{"compound": "aqueous cleavage of the Si-Si bond of SiH(OSiH3)2-SiH3 (a cluster model of silicon's native oxide) by HF", "system": "microsolvated by 3 extra waters, 1 mol/L etchant, associative route, not the most favorable path found", "method": "LC-ωPBE-D3(BJ)/SMD//B3LYP-D4", "remark": "this method missed its lab check", "Gibbs energy of activation at 25 °C taken as the largest increase from the reactants or any preceding minimum [kJ/mol]": 103.2}
{"compound": "aqueous cleavage of the Si-O bond of Si(OH)2-O in the ring Si(OH)2O(SiH2O)4 (a cluster model of SiO2) by HF2⁻", "system": "3 extra explicit H2O, [etchant] = 1 M, associative pathway", "method": "LC-ωPBE-D3(BJ)/SMD//B3LYP-D4", "remark": "this method missed its lab check", "Gibbs energy of activation at 25 °C taken as the largest increase from the reactants or any preceding minimum [kJ/mol]": 53.2, "log10 of the per-bond transition state theory rate in s⁻¹ at 25 °C in 1 M etchant": 3.5}
{"compound": "oxidation of the Si–H bond in the silicon cluster model Si(SiH3)2F–H by HO2⁻ in aqueous solution", "system": "stepwise oxidative pathway, 1 M etchant, 3 added explicit waters", "method": "LC-ωPBE-D3(BJ)/SMD//B3LYP-D4", "remark": "this method missed its lab check", "Gibbs energy of activation at 25 °C taken as the largest increase from the reactants or any preceding minimum [kJ/mol]": 84.6, "log10 of the per-bond transition state theory rate in s⁻¹ at 25 °C in 1 M etchant": -2.0}
{"compound": "Si–O bond cleavage in Si(OH)3-OB(OH)2 (a borosilicate glass cluster model) by HF in aqueous solution", "system": "3 extra explicit H2O, [etchant] = 1 M, associative pathway", "method": "r2SCAN-D4/SMD//B3LYP-D4", "remark": "this method missed its lab check", "Gibbs energy of activation at 25 °C taken as the largest increase from the reactants or any preceding minimum [kJ/mol]": 53.9, "log10 of the per-bond transition state theory rate in s⁻¹ at 25 °C in 1 M etchant": 3.3}
{"compound": "acidic Si–N hydrolysis (cluster: Si(NH2)3-N(CH3)SiH3, model for: SiCN, etchant: aq. H3O⁺)", "system": "microsolvated by 3 extra waters, 1 mol/L etchant, associative route, not the most favorable path found", "method": "ωB97M-V/C-PCM//B3LYP-D4", "remark": "this method missed its lab check; ωB97M-V's Si-N barriers are far below those from measured etch rates", "Gibbs energy of activation at 25 °C taken as the largest increase from the reactants or any preceding minimum [kJ/mol]": 80.6}
{"compound": "Si-N bond scission by aqueous H3PO4 in Si(NH2)3-NHSi(NH2)3 (a model cluster for Si3N4)", "system": "3 extra explicit H2O, [etchant] = 1 M, associative pathway", "method": "ωB97M-V/C-PCM//B3LYP-D4", "remark": "this method missed its lab check; probably overstates the barrier, as another protonated group would leave first; ωB97M-V's Si-N barriers are far below those from measured etch rates", "Gibbs energy of activation at 25 °C taken as the largest increase from the reactants or any preceding minimum [kJ/mol]": 46.8, "log10 of the per-bond transition state theory rate in s⁻¹ at 25 °C in 1 M etchant": 4.6}
{"compound": "aqueous cleavage of the Ti-O bond of Ti(OH)3-OSi(OH)3 (a cluster model of a silicate of Ti) by water", "system": "hydrolysis pathway, in pure water, 3 extra water molecules treated explicitly", "method": "r2SCAN-D4/SMD//B3LYP-D4", "remark": "this method missed its lab check; the metal has fewer neighbors than in many solids, so may react far more easily than its film; the metal may hold too few waters; ωB97M-V's barriers on metals are below measured ones; forms with a further bridge, which can be much lower, were left out", "Gibbs energy of activation at 25 °C taken as the largest increase from the reactants or any preceding minimum [kJ/mol]": 29.3, "log10 of the Eyring rate constant per bond (s⁻¹) in pure water at 25 °C": 7.7}
{"compound": "aqueous-phase scission of the silicon–germanium bond in SiH(GeH3)F-GeH3 (a molecular model for SiGe) by the F⁻ ion", "system": "3 extra explicit H2O, [etchant] = 1 M, associative pathway", "method": "ωB97M-V/C-PCM//B3LYP-D4", "remark": "this method missed its lab check; ωB97M-V's barriers for Ge and SiGe are far above those from measured etch rates", "Gibbs energy of activation at 25 °C taken as the largest increase from the reactants or any preceding minimum [kJ/mol]": 40.5, "log10 of the per-bond transition state theory rate in s⁻¹ at 25 °C in 1 M etchant": 5.7}
{"compound": "aqueous cleavage of the Hf-O bond of Hf(OH)3-OTi(OH)3 (a cluster model of doped or mixed HfO2) by H3PO4", "system": "explicit solvation by 3 extra H2O, etchant conc. 1 M, alternate mechanism to the lowest found, via initial addition of the new ligand to the metal", "method": "r2SCAN-D4/SMD//B3LYP-D4", "remark": "this method missed its lab check; rough, as a constrained structure stands in for a saddle; the metal has fewer neighbors than in many solids, so may react far more easily than its film; the metal may hold too few waters; ωB97M-V's barriers on metals are below measured ones; forms with a further bridge, which can be much lower, were left out", "Gibbs energy of activation at 25 °C taken as the largest increase from the reactants or any preceding minimum [kJ/mol]": 80.0}
{"compound": "Ta–N bond cleavage in TaO(OH)2-NHTaO(OH)2 (a cluster model of an oxidized tantalum nitride surface) by HF in aqueous solution", "system": "with 3 extra explicit water molecules and 1 M etchant, route where the new group first attaches to the metal", "method": "ωB97M-V/C-PCM//B3LYP-D4", "remark": "this method missed its lab check; B3LYP-D4 and ωB97M-V disagree, so the saddle may be misplaced; a lower path may exist; the metal has fewer neighbors than in many solids, so may react far more easily than its film; the metal may hold too few waters; ωB97M-V's barriers on metals are below measured ones; forms with a further bridge, which can be much lower, were left out", "Gibbs energy of activation at 25 °C taken as the largest increase from the reactants or any preceding minimum [kJ/mol]": 172.5, "log10 of the per-bond transition state theory rate in s⁻¹ at 25 °C in 1 M etchant": -17.4}
{"compound": "Si–N hydrolysis at Si(NH2)2-NH in cyclic Si(NH2)2NH(SiH2NH)2 (silicon nitride cluster model, aq, H3PO4-assisted)", "system": "microsolvated by 3 extra waters, 1 mol/L etchant, associative route, not the most favorable path found", "method": "r2SCAN-D4/SMD//B3LYP-D4", "remark": "this method missed its lab check; ωB97M-V's Si-N barriers are far below those from measured etch rates", "Gibbs energy of activation at 25 °C taken as the largest increase from the reactants or any preceding minimum [kJ/mol]": 63.5}
{"compound": "In–O bond scission in aqueous In(OH)2(H2O)-OIn(OH)2(H2O), a molecular model of In2O3, by H2O with the aid of NH3", "system": "extra explicit H2O: 3, etchant: 1 mol/L, reaction type: hydrolysis", "method": "ωB97M-V/C-PCM//B3LYP-D4", "remark": "this method missed its lab check; the metal has fewer neighbors than in many solids, so may react far more easily than its film; the metal may hold too few waters; ωB97M-V's barriers on metals are below measured ones; forms with a further bridge, which can be much lower, were left out", "Gibbs energy of activation at 25 °C taken as the largest increase from the reactants or any preceding minimum [kJ/mol]": 43.2, "log10 of the per-bond transition state theory rate in s⁻¹ at 25 °C in 1 M etchant": 5.2}
{"compound": "the aqueous cleavage of the Si-N bond of Si(NH2)3-N(CH3)SiH3 (a cluster model of SiCN) by water", "system": "3 further explicit waters, in pure water, associative path", "method": "LC-ωPBE-D3(BJ)/SMD//B3LYP-D4", "remark": "this method missed its lab check; probably overstates the barrier, as another protonated group would leave first; ωB97M-V's Si-N barriers are far below those from measured etch rates", "Gibbs free energy of activation ΔG‡ at 25 °C for the greatest climb from the reactants or any previously reached minimum (whether or not on the path) [kJ/mol]": 97.1, "log10 of the Eyring rate constant per bond (s⁻¹) in pure water at 25 °C": -4.2}
{"compound": "aqueous cleavage of the P-O bond of [P(O)(OH)2-OP(O)2(OH)]⁻ by water", "system": "3 further explicit waters, in pure water, an alternative to the lowest path found, dissociative path", "method": "LC-ωPBE-D3(BJ)/SMD//B3LYP-D4", "remark": "this method missed its lab check; rough, as a constrained structure stands in for a saddle", "Gibbs energy of activation at 25 °C taken as the largest increase from the reactants or any preceding minimum [kJ/mol]": 133.7}
{"compound": "silicon–chlorine bond scission in SiH3-Cl on reaction with HF2⁻ under aqueous conditions", "system": "3 extra explicit H2O, [etchant] = 1 M, associative pathway", "method": "ωB97M-V/SMD//B3LYP-D4", "remark": "this method missed its lab check; rough, as its top isn't a saddle", "Gibbs energy of activation at 25 °C taken as the largest increase from the reactants or any preceding minimum [kJ/mol]": 24.6, "log10 of the per-bond transition state theory rate in s⁻¹ at 25 °C in 1 M etchant": 8.5, "base-10 logarithm of the second-order rate constant per bond in L/(mol·s) from the Eyring equation at 25 °C and infinite dilution": 8.5}
{"compound": "the aqueous cleavage of the Sc-O bond of Sc(OH)2(H2O)-OSc(OH)2(H2O) (a cluster model of Sc2O3) by HF", "system": "3 further explicit waters, etchant at 1 mol/L, a path on which the metal first binds the new group", "method": "ωB97M-V/C-PCM//B3LYP-D4", "remark": "this method missed its lab check; the metal has fewer neighbors than in many solids, so may react far more easily than its film; the metal may hold too few waters; ωB97M-V's barriers on metals are below measured ones; forms with a further bridge, which can be much lower, were left out", "Gibbs energy of activation at 25 °C taken as the largest increase from the reactants or any preceding minimum [kJ/mol]": 65.1, "log10 of the per-bond transition state theory rate in s⁻¹ at 25 °C in 1 M etchant": 1.4}
{"compound": "the aqueous cleavage of the Si-O bond of Si(OH)2-O in the ring Si(OH)2O(Si(OH)2O)3 (a cluster model of SiO2) by acid hydrolysis with H3O⁺", "system": "3 further explicit waters, etchant at 1 mol/L, an alternative to the lowest path found, associative path", "method": "LC-ωPBE-D3(BJ)/SMD//B3LYP-D4", "remark": "this method missed its lab check; probably too high, as the hydronium must stay beside the bond", "Gibbs energy of activation at 25 °C taken as the largest increase from the reactants or any preceding minimum [kJ/mol]": 88.2}
{"compound": "Si–O scission in SiH3-OH by H3PO4(aq)", "system": "3 extra explicit H2O, [etchant] = 1 M, associative pathway", "method": "r2SCAN-D4/SMD//B3LYP-D4", "remark": "this method missed its lab check", "Gibbs energy of activation at 25 °C taken as the largest increase from the reactants or any preceding minimum [kJ/mol]": 51.6, "log10 of the per-bond transition state theory rate in s⁻¹ at 25 °C in 1 M etchant": 3.7}
{"compound": "Si-N bond breaking by H2O (aqueous, Si3N4 cluster model Si(OH)3-NHSi(OH)3)", "system": "associative route in pure H₂O, 3 explicit waters in addition to the reactants", "method": "LC-ωPBE-D3(BJ)/SMD//B3LYP-D4", "remark": "this method missed its lab check; ωB97M-V's Si-N barriers are far below those from measured etch rates", "Gibbs energy of activation at 25 °C taken as the largest increase from the reactants or any preceding minimum [kJ/mol]": 69.8, "log10 of the Eyring rate constant per bond (s⁻¹) in pure water at 25 °C": 0.6}
{"compound": "aqueous-phase reaction of OH⁻ with SiF3-Si(SiH3)3 (Si cluster model) that breaks the Si-Si bond", "system": "3 extra explicit H2O, [etchant] = 1 M, associative pathway", "method": "PBE0-D3(BJ)/SMD//B3LYP-D4", "remark": "this method missed its lab check", "Gibbs energy of activation at 25 °C taken as the largest increase from the reactants or any preceding minimum [kJ/mol]": 46.6, "log10 of the per-bond transition state theory rate in s⁻¹ at 25 °C in 1 M etchant": 4.6}
{"compound": "Si-N bond scission by aqueous H3PO4 in Si(OH)3-NHSiH3 (a model cluster for Si3N4)", "system": "3 extra explicit H2O, [etchant] = 1 M, associative pathway", "method": "r2SCAN-D4/SMD//B3LYP-D4", "remark": "this method missed its lab check; ωB97M-V's Si-N barriers are far below those from measured etch rates", "Gibbs energy of activation at 25 °C taken as the largest increase from the reactants or any preceding minimum [kJ/mol]": 34.1, "log10 of the per-bond transition state theory rate in s⁻¹ at 25 °C in 1 M etchant": 6.8}
{"compound": "HF-induced splitting of TaO(OH)2-OTaO(OH)2 (Ta2O5 model cluster) at its Ta–O bond under aqueous conditions", "system": "with 3 extra explicit water molecules and 1 M etchant, route where the new group first attaches to the metal", "method": "PBE0-D3(BJ)/SMD//B3LYP-D4", "remark": "this method missed its lab check; the metal has fewer neighbors than in many solids, so may react far more easily than its film; the metal may hold too few waters; ωB97M-V's barriers on metals are below measured ones; forms with a further bridge, which can be much lower, were left out", "Gibbs energy of activation at 25 °C taken as the largest increase from the reactants or any preceding minimum [kJ/mol]": 82.4, "log10 of the per-bond transition state theory rate in s⁻¹ at 25 °C in 1 M etchant": -1.6}
{"compound": "HBr-induced splitting of Ga(OH)2(H2O)-NH2 (GaN model cluster) at its Ga–N bond under aqueous conditions", "system": "microsolvated by 3 additional H2O, c(preassociated etchant) = 1 mol/L, entering ligand first adds to the metal center", "method": "PBE0-D3(BJ)/SMD//B3LYP-D4", "remark": "this method missed its lab check; the metal has fewer neighbors than in many solids, so may react far more easily than its film; the metal may hold too few waters; ωB97M-V's barriers on metals are below measured ones", "Gibbs energy of activation at 25 °C taken as the largest increase from the reactants or any preceding minimum [kJ/mol]": 42.5, "log10(k_Eyring/s⁻¹) per bond at 25 °C with 1 mol/L pre-associated etchant": 5.4}
{"compound": "wet-etch step in which aqueous H2PO4⁻ breaks the Si-O bond of the SiO2 cluster model Si(OSiH3)3-OH", "system": "3 extra explicit H2O, [etchant] = 1 M, associative pathway", "method": "ωB97M-V/C-PCM//B3LYP-D4", "remark": "this method missed its lab check", "Gibbs energy of activation at 25 °C taken as the largest increase from the reactants or any preceding minimum [kJ/mol]": 47.3, "log10 of the per-bond transition state theory rate in s⁻¹ at 25 °C in 1 M etchant": 4.5}